{"compound": "strontium nitride fluoride", "space_group": "Fd3̄m", "method": "HSE06", "theoretical smallest direct band-gap energy E_g,dir [eV]": 2.45, "theoretical band gap with SOC [eV]": 2.45}
{"compound": "Li₃TeI", "space_group": "P2₁/m", "method": "HSE06", "theoretical smallest direct band-gap energy E_g,dir [eV]": 3.65, "theoretical band gap with SOC [eV]": 3.38, "theoretical lowest direct bandgap including spin-orbit interaction [eV]": 3.38}
{"compound": "indium oxide fluoride", "space_group": "Pbcm", "method": "HSE06", "theoretical smallest direct band-gap energy E_g,dir [eV]": 2.76, "theoretical band gap with SOC [eV]": 2.76}
{"compound": "C₃H₉Cl₂N₅", "space_group": "P1̄", "method": "HSE06", "theoretical smallest direct band-gap energy E_g,dir [eV]": 5.04, "theoretical band gap with SOC [eV]": 5.00}
{"compound": "cesium pentatitanate", "space_group": "C2/m", "method": "HSE06", "theoretical smallest direct band-gap energy E_g,dir [eV]": 4.70, "theoretical band gap with SOC [eV]": 4.65}
{"compound": "C₁₈H₁₂Br₂O₂", "space_group": "P2₁", "method": "HSE06", "theoretical smallest direct band-gap energy E_g,dir [eV]": 2.85, "theoretical band gap with SOC [eV]": 2.56}
{"compound": "C₄H₄O₂", "space_group": "P2₁", "method": "r2SCAN+rVV10", "theoretical smallest direct band-gap energy E_g,dir [eV]": 3.87}
{"compound": "BaHTe", "space_group": "R3m", "method": "HSE06", "theoretical smallest direct band-gap energy E_g,dir [eV]": 3.07, "theoretical band gap with SOC [eV]": 2.63, "theoretical lowest direct bandgap including spin-orbit interaction [eV]": 2.89}
{"compound": "Rb₂Li₃F₅", "space_group": "Ibam", "method": "HSE06", "theoretical smallest direct band-gap energy E_g,dir [eV]": 7.58, "theoretical band gap with SOC [eV]": 7.58}
{"compound": "LaRhIrO₆", "space_group": "P3̄1c", "method": "HSE06", "theoretical smallest direct band-gap energy E_g,dir [eV]": 1.20}
{"compound": "Zr3Ni4Sb4", "space_group": "I-42m", "method": "HSE06", "theoretical smallest direct band-gap energy E_g,dir [eV]": 1.33, "theoretical band gap with SOC [eV]": 0.82, "theoretical lowest direct bandgap including spin-orbit interaction [eV]": 1.29}
{"compound": "RbAuI₂Br₂", "space_group": "P2₁/c", "method": "HSE06", "theoretical smallest direct band-gap energy E_g,dir [eV]": 1.70, "theoretical band gap with SOC [eV]": 1.50, "theoretical lowest direct bandgap including spin-orbit interaction [eV]": 1.57}
{"compound": "RbTiSeS₂", "space_group": "P1̄", "method": "HSE06", "theoretical smallest direct band-gap energy E_g,dir [eV]": 1.61, "theoretical band gap with SOC [eV]": 1.55}
{"compound": "BaY(PO₄)₂", "space_group": "C2/m", "method": "HSE06", "theoretical smallest direct band-gap energy E_g,dir [eV]": 1.97}
{"compound": "RaSi₄O₉", "space_group": "P6̄c2", "method": "HSE06", "theoretical smallest direct band-gap energy E_g,dir [eV]": 6.21, "theoretical band gap with SOC [eV]": 6.07, "theoretical lowest direct bandgap including spin-orbit interaction [eV]": 6.21}
{"compound": "MnPdTeO6", "space_group": "P-31c", "method": "HSE06", "theoretical smallest direct band-gap energy E_g,dir [eV]": 2.47, "theoretical band gap with SOC [eV]": 2.45}
{"compound": "C₁₇H₂₂O₅S", "space_group": "P1", "method": "HSE06", "theoretical smallest direct band-gap energy E_g,dir [eV]": 4.57, "theoretical band gap with SOC [eV]": 4.57}
{"compound": "iron(III) oxyfluoride", "space_group": "Pmc2₁", "method": "HSE06", "theoretical smallest direct band-gap energy E_g,dir [eV]": 3.87}
{"compound": "Na2Zn(PO4)(OH)", "space_group": "P21/c", "method": "HSE06", "theoretical smallest direct band-gap energy E_g,dir [eV]": 5.64, "theoretical band gap with SOC [eV]": 5.62}
{"compound": "Ba₃Mn₂ZrO₉", "space_group": "P6₃/mmc", "method": "HSE06", "theoretical smallest direct band-gap energy E_g,dir [eV]": 3.89}
{"compound": "KTlI₂", "space_group": "R3̄m", "method": "HSE06", "theoretical smallest direct band-gap energy E_g,dir [eV]": 3.75, "theoretical band gap with SOC [eV]": 3.37, "theoretical lowest direct bandgap including spin-orbit interaction [eV]": 3.37}
{"compound": "Tl₃OI", "space_group": "P6₃/mmc", "method": "r2SCAN+rVV10", "theoretical smallest direct band-gap energy E_g,dir [eV]": 1.53, "theoretical band gap with SOC [eV]": 1.30}
{"compound": "C₁₃H₈Co₂MoO₇", "space_group": "P1̄", "method": "HSE06", "theoretical smallest direct band-gap energy E_g,dir [eV]": 2.38, "theoretical band gap with SOC [eV]": 2.38}
{"compound": "C₂₂H₁₃BrO₃", "space_group": "P1̄", "method": "HSE06", "theoretical smallest direct band-gap energy E_g,dir [eV]": 2.46, "theoretical band gap with SOC [eV]": 2.45}
{"compound": "CsKTeF₆", "space_group": "P3", "method": "HSE06", "theoretical smallest direct band-gap energy E_g,dir [eV]": 6.32, "theoretical band gap with SOC [eV]": 6.06, "theoretical lowest direct bandgap including spin-orbit interaction [eV]": 6.19}
{"compound": "RbSrSbCl₆", "space_group": "P312", "method": "HSE06", "theoretical smallest direct band-gap energy E_g,dir [eV]": 4.39, "theoretical band gap with SOC [eV]": 4.06, "theoretical lowest direct bandgap including spin-orbit interaction [eV]": 4.08}
{"compound": "Rb₂Li₂SrF₇", "space_group": "C2/m", "method": "r2SCAN", "theoretical smallest direct band-gap energy E_g,dir [eV]": 0.25}
{"compound": "C₆O₃N₆", "space_group": "P2₁", "method": "HSE06", "theoretical smallest direct band-gap energy E_g,dir [eV]": 3.91, "theoretical band gap with SOC [eV]": 3.75}
{"compound": "Ga₁₀Si₂O₁₉", "space_group": "Cmc2₁", "method": "HSE06", "theoretical smallest direct band-gap energy E_g,dir [eV]": 4.19, "theoretical band gap with SOC [eV]": 4.15}
{"compound": "Ni₃Pa(BO₃)₄", "space_group": "C2", "method": "HSE06", "theoretical smallest direct band-gap energy E_g,dir [eV]": 0.63}
{"compound": "RbLi₃U₄S₁₂", "space_group": "Im3̄", "method": "HSE06", "theoretical smallest direct band-gap energy E_g,dir [eV]": 2.23}
{"compound": "Tl₅CoCl₈", "space_group": "I4̄m2", "method": "HSE06", "theoretical smallest direct band-gap energy E_g,dir [eV]": 1.18, "theoretical band gap with SOC [eV]": 1.17}